We ran HISS on tetragonal AgCu5 (P4/mmm) (under an applied pressure of 20 GPa) and found that its electronic DOS in a window of about ±0.2 eV centered on the Fermi energy is 0.200 states/eV per atom. We ran r2SCAN on monoclinic In4NSb3 (Cm) and found that its electronic DOS in a window of about ±0.2 eV centered on the Fermi energy is 0.155 states/eV per atom. When tetragonal Ba2MnZn2As2O2 (I4/mmm) is calculated with AM05, the electronic DOS in a window of about ±0.2 eV centered on the Fermi energy is 0.299 states/eV per atom, the spin polarization ratio near the Fermi energy is -71.07 % and the maximum spin magnetic moment on a single atom is 4.185 μ_B. When Hf3MoN (Pm-3m) is calculated with PBEsol, the electronic DOS in a window of about ±0.2 eV centered on the Fermi energy is 0.570 states/eV per atom, the VRH shear modulus G is 86.80 GPa, the Hill-averaged Young's modulus is 225.8 GPa, the elastic stiffness coefficient c11 is 282.2 GPa, the elastic stiffness coefficient c12 is 142.2 GPa and the elastic stiffness coefficient c44 is 100.3 GPa. When rhombohedral LaNiAl4Ge2 (R-3m) (biaxially strained by -1% in the (0001) plane) is calculated with PBEsol, the electronic DOS in a window of about ±0.2 eV centered on the Fermi energy is 0.229 states/eV per atom, the elastic strain energy is 2.210 meV/atom and the average in-plane stress (tensile positive) is -1.929 GPa. We ran PBEsol+D3(BJ) on hexagonal LuCuSn (P63/mmc) and found that its electronic DOS in a window of about ±0.2 eV centered on the Fermi energy is 0.349 states/eV per atom. When tetragonal Ni5SbTe2 (I4/mmm) (under an applied pressure of 2 GPa) is calculated with LDA (VWN), the electronic DOS in a window of about ±0.2 eV centered on the Fermi energy is 0.705 states/eV per atom. We ran vdW-DF-C09 on orthorhombic Ti3W (Immm) and found that its electronic DOS in a window of about ±0.2 eV centered on the Fermi energy is 1.462 states/eV per atom and its avg. Fermi velocity vF is 2.696 10⁵ m/s. When orthorhombic SiTe2 (Ibam) (under an applied pressure of 6 GPa) is calculated with r2SCAN+D4, the electronic DOS in a window of about ±0.2 eV centered on the Fermi energy is 0.183 states/eV per atom. When orthorhombic BaInZn2Ge (Imm2) is calculated with r2SCAN+D3(BJ), the electronic DOS in a window of about ±0.2 eV centered on the Fermi energy is 0.244 states/eV per atom. We ran PBEsol on tetragonal CaYSb (P4/nmm) and found that its electronic DOS in a window of about ±0.2 eV centered on the Fermi energy is 1.066 states/eV per atom, its VRH shear modulus G is 30.32 GPa, its Hill-averaged Young's modulus is 75.04 GPa, its elastic stiffness coefficient c11 is 80.95 GPa, its elastic stiffness coefficient c12 is 26.62 GPa and its elastic stiffness coefficient c13 is 27.64 GPa. When Pt7Ni2 (P-31m) is calculated with r2SCAN+rVV10, the electronic DOS in a window of about ±0.2 eV centered on the Fermi energy is 0.872 states/eV per atom, the spin polarization ratio near the Fermi energy is -27.89 % and the maximum spin magnetic moment on a single atom is 1.216 μ_B. When LaAuGe (P-6m2) is calculated with r2SCAN, the electronic DOS in a window of about ±0.2 eV centered on the Fermi energy is 0.553 states/eV per atom, the avg. Fermi velocity vF is 3.121 10⁵ m/s, the Drude plasma energy ħω_p averaged over directions is 2.905 eV, the ab-plane unscreened plasma frequency is 3.046 eV, the intraband plasma frequency ωp (E ∥ c) is 2.601 eV and the ⟨ρλ⟩ (orientational average) is 24.02 10⁻¹⁶ Ω m². When trigonal Hf2ZrSeTe5 (P3m1) (under an applied pressure of 8 GPa) is calculated with optB88-vdW, the electronic DOS in a window of about ±0.2 eV centered on the Fermi energy is 0.265 states/eV per atom. When hexagonal TiAgAl2 (P-6m2) is calculated with BEEF-vdW, the electronic DOS in a window of about ±0.2 eV centered on the Fermi energy is 0.499 states/eV per atom and the avg. Fermi velocity vF is 3.816 10⁵ m/s. We ran optB88-vdW on hexagonal Mo4ZnInC2 (P-6m2) and found that its electronic DOS in a window of about ±0.2 eV centered on the Fermi energy is 0.583 states/eV per atom.